Computed values

Q: What does DFT (LDA) give for a Pt-for-Au substitution in PdAu (space group R-3m, #166) (sublattice concentration 1/16)?
A: The a is 2.796 Å, the unit cell dimension c is 13.60 Å, the average distance from the dopant site to its 12 nearest neighbors is 2.776 Å and the relative change in mean atomic volume is -0.336 %.

Q: What does PET-OMat-S (machine-learned potential) give for the Pb2SSe(100) surface (space group P4/nmm, #129) (d_slab = 4.3 Å)?
A: The surface energy per unit area is 0.17 J/m^2.